GGA-PBE gives P substituting for S (site 2 of 3) in CdZn5S3Se3 (space group P3m1) (1 in 9) (remark: doubtful: the moment doesn't fit the electron count, so bands are partly filled on this k-mesh) a net spin moment of the cell of 0.523 μB and a largest spin moment on one atom of 0.112 μB. GGA-PBEsol predicts that a neutral zinc vacancy (V_{Zn}) (site 1 of 2) in CdZnO2 (space group P3m1) (cell size N_atoms = 32) (remark: doubtful: the moment doesn't fit the electron count, so bands are partly filled on this k-mesh) has a net spin moment of the cell of 1.502 μB and a largest spin moment on one atom of 0.301 μB. r²SCAN gives a neutral copper vacancy (V_{Cu}) in 3R-LaCuO2 (cell size N_atoms = 32) a net spin moment of the cell of 1 μB and a largest spin moment on one atom of 0.145 μB. DFT-LDA gives a neutral sulfur vacancy (V_{S}) (site 4 of 5) in Hf3ZrS5Se3 (space group Pm) (cell size N_atoms = 24) (remark: doubtful: the moment doesn't fit the electron count, so bands are partly filled on this k-mesh) a net spin moment of the cell of 1.454 μB and a largest spin moment on one atom of 0.331 μB. PBE+U predicts that a neutral Li vacancy (site 3 of 5) in Li5CuCl6 (space group P3m1) (36-atom cell) has a net spin moment of the cell of 1 μB and a largest spin moment on one atom of 0.218 μB. rev-vdW-DF2 gives a neutral Mo-on-S antisite in WMoSSe3 (space group P3m1) (24-atom cell) a net spin moment of the cell of 2 μB and a largest spin moment on one atom of 1.568 μB. r²SCAN predicts that a neutral chromium vacancy (V_{Cr}) in O3-type NaCrS2 (space group R-3m) (cell size N_atoms = 28) has a net spin moment of the cell of 15 μB and a largest spin moment on one atom of 2.635 μB. TPSS predicts that silver replacing titanium (Ag_{Ti}) in rutile TiO2 (space group P42/mnm) (1/16 substitution) has a net spin moment of the cell of 1 μB and a largest spin moment on one atom of 0.320 μB.